Crystal	Symmetry	Method	Remark	Result
Ti₄WRu₃	#139	SevenNet-l3i5 (machine-learned potential)	-	shear modulus (Hill average) 65.37 GPa; Young's modulus (Hill average) 178.4 GPa; elastic constant C11 308.6 GPa; elastic constant C12 175.6 GPa; elastic constant C13 173.4 GPa; elastic constant C33 315.0 GPa
LuCoH6	R-3m	SevenNet-l3i5 (machine-learned potential)	-	shear modulus (Hill average) 32.13 GPa; Young's modulus (Hill average) 88.06 GPa; elastic constant C11 186.9 GPa; elastic constant C12 98.25 GPa; elastic constant C13 77.53 GPa; elastic constant C33 151.6 GPa
KRuF₆	#148	SevenNet-l3i5 (machine-learned potential)	-	shear modulus (Hill average) 5.04 GPa; Young's modulus (Hill average) 11.68 GPa; elastic constant C11 11.57 GPa; elastic constant C12 -0.63 GPa; elastic constant C13 4.70 GPa; elastic constant C33 13.41 GPa
ordered TiGa₀.₅Al₁.₅	#166	GGA-PBEsol	-	shear modulus (Hill average) 96.41 GPa; Young's modulus (Hill average) 227.6 GPa; elastic constant C11 246.9 GPa; elastic constant C12 52.06 GPa; elastic constant C13 55.53 GPa; elastic constant C33 248.0 GPa
SnTiO₃	#11	PET-OMAD-S (machine-learned potential)	-	shear modulus (Hill average) 39.22 GPa; Young's modulus (Hill average) 91.12 GPa; Poisson's ratio (Hill average) 0.162; longitudinal speed of sound in a polycrystal 4.382 km/s; transverse speed of sound in a polycrystal 2.784 km/s; elastic Debye temperature 377.4 K
GeZrSnO₆	#8	rigid-ion Morse (force field)	-	shear modulus (Hill average) 66.40 GPa; Young's modulus (Hill average) 177.1 GPa; highest zone-centre vibration of the computed cell 917.7 cm⁻¹; Poisson's ratio (Hill average) 0.333; longitudinal speed of sound in a polycrystal 6.773 km/s; transverse speed of sound in a polycrystal 3.386 km/s
Ti₃Ni₃In₂Ga	#38	MACE-MPA-0 (machine-learned potential)	-	shear modulus (Hill average) 42.33 GPa; Young's modulus (Hill average) 114.2 GPa; highest zone-centre vibration of the computed cell 252.6 cm⁻¹; energy of mixing from TiNiGa and TiNiIn in the P-62m structure -3.996 meV/atom; Poisson's ratio (Hill average) 0.349; longitudinal speed of sound in a polycrystal 4.965 km/s
ordered CrSn₀.₅Ge₁.₅	#38	PET-OMat-S (machine-learned potential)	-	shear modulus (Hill average) 75.25 GPa; Young's modulus (Hill average) 191.5 GPa; highest zone-centre vibration of the computed cell 257.1 cm⁻¹; energy of mixing from CrSn2 and CrGe2 in the I4/mmm structure 50.32 meV/atom; Poisson's ratio (Hill average) 0.273; longitudinal speed of sound in a polycrystal 5.502 km/s
RbHgScF₆	#149	GGA-PBEsol	-	shear modulus (Hill average) 9.26 GPa; Young's modulus (Hill average) 24.84 GPa; elastic constant C11 55.92 GPa; elastic constant C12 37.91 GPa; elastic constant C13 16.86 GPa
AlCdPt₂In₂	#115	PET-OMAD-S (machine-learned potential)	-	shear modulus (Hill average) 21.93 GPa; Young's modulus (Hill average) 61.50 GPa; elastic constant C11 129.9 GPa; elastic constant C12 92.08 GPa; elastic constant C13 91.47 GPa; elastic constant C33 133.4 GPa
ordered Ba₀.₅Sr₀.₅AgP	#164	PET-OMAD-S (machine-learned potential)	-	shear modulus (Hill average) 35.26 GPa; Young's modulus (Hill average) 87.46 GPa; elastic constant C11 123.9 GPa; elastic constant C12 38.85 GPa; elastic constant C13 31.21 GPa; elastic constant C33 73.08 GPa
Ta2AsP	Pmc21	PET-OMAD-S (machine-learned potential)	-	shear modulus (Hill average) 87.97 GPa; Young's modulus (Hill average) 225.3 GPa; Poisson's ratio (Hill average) 0.281; longitudinal speed of sound in a polycrystal 4.957 km/s; transverse speed of sound in a polycrystal 2.738 km/s; elastic Debye temperature 356.4 K
MnZnSn	#129	SevenNet-0 (machine-learned potential)	not the ground state	shear modulus (Hill average) 26.65 GPa; Young's modulus (Hill average) 69.57 GPa; elastic constant C11 87.01 GPa; elastic constant C12 30.06 GPa; elastic constant C13 47.45 GPa; elastic constant C33 132.2 GPa
ordered InSn₀.₅Ge₀.₅Se₂	#10	MACE-MPA-0 (machine-learned potential)	-	shear modulus (Hill average) 18.04 GPa; Young's modulus (Hill average) 48.05 GPa; Poisson's ratio (Hill average) 0.332; longitudinal speed of sound in a polycrystal 3.472 km/s; transverse speed of sound in a polycrystal 1.742 km/s; elastic Debye temperature 197.0 K
Ti2TaAu	Ama2	GGA-PBEsol	-	shear modulus (Hill average) 95.04 GPa; Young's modulus (Hill average) 242.0 GPa; Poisson's ratio (Hill average) 0.273; longitudinal speed of sound in a polycrystal 5.042 km/s; transverse speed of sound in a polycrystal 2.818 km/s; elastic Debye temperature 367.4 K
HfSnO₄	#65	GGA-PBEsol	-	shear modulus (Hill average) 97.03 GPa; Young's modulus (Hill average) 252.0 GPa; Poisson's ratio (Hill average) 0.299; longitudinal speed of sound in a polycrystal 6.451 km/s; transverse speed of sound in a polycrystal 3.456 km/s